Calculated properties

We ran r²SCAN + spin-orbit coupling on BaHfO8P2 [P-3] and found that its spin-splitting energy ΔE (VB) is 0.00 meV, its spin-splitting coefficient αVB is 0.00 eV Å, its split-off gap in the conduction band is 0.31 eV, its conduction-band spin splitting is 0.00 meV and its spin-splitting strength α in the conduction band is 0.00 eV Å.